formula, case, theory, remark, permittivity between fields of ±1 MV/cm (along b), "polarization induced by 1 MV/cm (along b, in the stiffer sense) [μC/cm²]", "energy density stored at 1 MV/cm (along b, in the stiffer sense) [J/cm³]", "polarization induced by 1 MV/cm (along b, in the softer sense) [μC/cm²]", "energy density stored at 1 MV/cm (along b, in the softer sense) [J/cm³]"
"(Sb, Li) co-doped anatase TiO₂ (3 Sb_Ti + 1 Li_Ti in 16 f.u.)", "most stable configuration found, cell and ions fully relaxed, C2 symmetry, ideal anatase axes (a ≤ b), single-domain response at fixed strain, T = 0 K", LDA, the same calculation in r2SCAN+rVV10 missed its lab check, 33.4, 2.86, 1.43, 2.87, 1.43